First-principles data

gaseous WSCl3⁻, triplet, anion of: trichlorosulfidotungsten
functional: ωB97X-D3(BJ)
unpaired spin population on each chlorine from Hirshfeld analysis: 0.12

hydroxylated monoclinic ZrO2(-111), with 4.5 bridging OH per nm², reaction O-H* + HfCl4 → O-HfCl3* + HCl at a full inhibitor layer of butylphosphonic acid (bound by BuPO3H2 + OH* → PC4H10O3* + H2O; 4.5 per nm²), less one molecule per cell,, 1.33 nm² cell
functional: ωB97M-V//r2SCAN+rVV10
remark: not checked against measurements; from a constrained structure, not a true saddle; the reference layer relaxed to a lower form; the true top may be higher
transition-state energy referenced to the reactants at infinite separation: -0.09 eV
ΔE‡ (from the adsorbed state): 0.43 eV
change in transition-state energy on inhibition, inhibited minus uninhibited, most favourable site on each surface: 2.32 eV

zinc-blende AlP, Ge at the P position (Ge_P)
functional: HSE
remark: not checked against measurements
spectral width of the emission at T = 300 K (e⁻ capture, initial q = 0): 0.38 eV

amorphous-phase InGaZnO4, O atom (bonded to 1 Ga and 2 Zn; 2.96 Å from the defect) at an O vacancy holding one H (charge -1; as H on metal; the missing O was bonded to 3 In and 1 Zn; nearest metals Zn at 1.6 Å, In at 1.9 Å, In at 2.4 Å, In at 2.4 Å and Ga at 3.5 Å)
functional: LAK on r2SCAN geometries
remark: such values missed their lab check; a learned potential made the glass; metals trap two of the electrons, and in HSE06 such forms are almost never as stable as charge +1
¹⁷O quadrupolar coupling constant C_Q: 4.95 MHz

gas-phase dissociation Ir(MeCp)(cod) → Ir(MeCp) + cod, cod: 1,5-cyclooctadiene
functional: B2GP-PLYP-D3(BJ)//ωB97X-D3(BJ)
remark: not checked against measurements
BDE at 0 K: 5.71 eV

bare Ru(0001), reaction HfCp(NMe2)3 → Hf(C5H5)(NMe2)2* + NMe2* (HfCp(NMe2)3 = (cyclopentadienyl)tris(dimethylamido)hafnium) at a full inhibitor layer of 1,3-dimethylimidazol-2-ylidene (bound by IMe → C5H7N2* + ½ H2; 3.8 per nm²), 1.57 nm² cell
functional: rev-vdW-DF2//r2SCAN+rVV10
remark: not checked against measurements; a surface atom is drawn up, over an unknown barrier; from a constrained structure, not a true saddle
transition-state energy referenced to the reactants at infinite separation: 5.19 eV
ΔE‡ (from the adsorbed state): 5.79 eV
change in transition-state energy on inhibition, inhibited minus uninhibited, most favourable site on each surface: 6.96 eV

hydroxylated hexagonal La2O3(0001), with 10.0 OH per nm², reaction O-H* + O-HfCl3* → (O)2HfCl2* + HCl (later ligand exchange; following O-H* + HfCl4 → O-HfCl3* + HCl; the grafted Hf is bonded to one O and two OH of the surface), 1.20 nm² cell
functional: transition-state theory on r2SCAN+rVV10
remark: this method missed its lab check on barriers; a lower path may exist; the products lie above the transition state; the saddle may be that of another motion
log10 of the rate constant in s⁻¹ at 100 °C: -9.0
log10 of the rate constant in s⁻¹ at 200 °C: -4.1
log10 of the rate constant in s⁻¹ at 300 °C: -0.9
log10 of the rate constant in s⁻¹ at 400 °C: 1.3

gaseous PCl2Br
functional: PBE0-D3(BJ)
P-Cl bond distance, center to ligand: 2.048 Å
P-Br bond distance, center to ligand: 2.221 Å
IAO atomic charge at the P centre: 0.64 e
QTAIM charge on the central P: 1.44 e

amorphous multicomponent oxide with In, Ga and Zn cations in a mole ratio of 2:1:3, O atom (bonded to 2 In and 2 Zn at 2.01 to 2.49 Å), sample 1, generated by quenching, no defect introduced
functional: LAK on r2SCAN geometries
remark: such values missed their lab check; a learned potential made the glass
¹⁷O quadrupolar coupling constant C_Q: -2.63 MHz

amorphous HfO2 with 6.7 OH per nm², reaction MoO2Cl2 → MoO2Cl* + Cl* at a full inhibitor layer of butanethiol (bound by BuSH + OH* → C4H9S* + H2O; 3.3 per nm²), 1.19 nm² cell, gas at 10 Pa
functional: transition-state theory on HSE06-D3(BJ)//r2SCAN+rVV10
remark: not checked against measurements; from a constrained structure, not a true saddle; one patch of a glass that a learned potential made; the product can fall back, so it assumes a further step that takes 1 s; with estimated vibrations
log10 of the net rate per site in s⁻¹ at 250 °C, ignoring competing reactions: -5.8
log10 of the net rate per site in s⁻¹ at 400 °C, ignoring competing reactions: -7.6
log10 of the net rate per site in s⁻¹ at 550 °C, ignoring competing reactions: -8.7

amorphous SiO2 with one OH group to six Si (modelled as Si36O75H6), reaction Si-O + HCl → Si-Cl + H-O of one molecule with one Si-O bond, at one 1.6 Å bond picked as typical, with the attacked Si bonded to 4 O, and the leaving O to 2 Si at an angle of 150° to the bond
functional: transition-state theory on r2SCAN+rVV10
remark: not checked against measurements; the glass is a bond-switching model; may be several orders of magnitude too high; no tunnelling or back reaction
log10 of the rate constant in s⁻¹ from the pre-reaction complex at 25 °C: -24.6
common logarithm of the rate per bond in s⁻¹ at sorption equilibrium with 1 bar of gas at 25 °C: -24.9

orthorhombic Ga4 Ni1 Y1 (Cmcm), DFT-r2SCAN optimised structure, a_0 < c_0 < b_0
functional: r2SCAN + Boltzmann transport with a constant relaxation time
remark: this method missed its lab check on Hall coefficients for a constant mean free path
ordinary Hall coefficient R_0 at 295 K in a weak field parallel to a (negative for electron-like carriers): 1.59 ×10⁻¹⁰ m³/C
ordinary R_H at 295 K (H ∥ b, low-field limit, negative if electron-like): 2.18 ×10⁻¹⁰ m³/C
low-field ordinary Hall coefficient R_H at 295 K for B ∥ c: 2.34 ×10⁻¹⁰ m³/C
orientationally averaged weak-field ordinary Hall coefficient at 295 K: 2.04 ×10⁻¹⁰ m³/C